Simulation summary

We ran r²SCAN on H(i) in C (space group Fd-3m, no. 227) (at the energy minimum of the migration path) (remark: this method missed its lab check) and found that its lowest principal value of the force dipole tensor at defect charge q = +1, Fermi level at the top of the valence band (positive when it dilates the crystal) is 5.0 eV, its intermediate principal component of the defect elastic dipole in charge state +1, Fermi energy at the valence-band maximum, positive for a defect that expands the host is 5.2 eV and its highest principal component of the elastic dipole tensor, P_max (charge state +1, Fermi level at the valence band maximum, positive for expansion of the host) is 24.1 eV.
When a neutral Ge atom interacting with a neutral Hf atom in vacuum (vs. E_cm, classical scattering on the repulsive part of V(r), lowest state found) is calculated with scalar-relativistic MP2 (remark: not checked against measurements; less sure, as one determinant describes the pair poorly), the momentum transfer cross-section σ_mt at a collision energy of 100 eV is 4.53 Å².
We ran HSE06 on r²SCAN geometries on an O atom (bonded to 1 In, 2 Ga and 1 Zn; 2.63 Å from the defect) at an O vacancy holding one H (charge +1; as H on metal; the missing O was bonded to 3 In and 1 Zn; nearest metals Zn at 1.8 Å, In at 2.2 Å, In at 2.3 Å, In at 2.5 Å and In at 3.6 Å) in amorphous In-Ga-Zn-O (In:Ga:Zn = 5:1:3) (remark: such values missed their lab check; a learned potential made the glass) and found that its electric quadrupole coupling constant C_Q of the O-17 nucleus is 2.89 MHz.
We ran HSE on a vanadium-for-Hf substitution in m-HfO2 (most stable geometry for each charge state) (remark: the supercell may bias an open shell's anisotropy; not checked against measurements) and found that its lowest principal elastic dipole moment at charge 0 (positive sign: defect expands the lattice) is -11.3 eV, its intermediate eigenvalue of the elastic dipole tensor in charge state 0 (positive for lattice expansion) is -7.8 eV and its highest principal component of the elastic dipole tensor, P_max (charge state 0, positive for expansion of the host) is -5.5 eV.